r²SCAN molecular dynamics predicts that the recoil ejection of Cu from the surface of bare (111) face of Cu (Cu PKA (outermost, 9 Cu–Cu bonds to the surface), E_PKA = 5.187 eV at 0° to the outward normal, 0.66 nm² cell, 0 K, 1 trajectory) (remark: may be off, as the trajectory didn't conserve energy well) has a magnetic moment within the Cu's atomic spheres (at 132.1 fs) of 0.21 μB and a magnetic moment within the Cu's atomic spheres (at 167.97 fs) of 0.27 μB.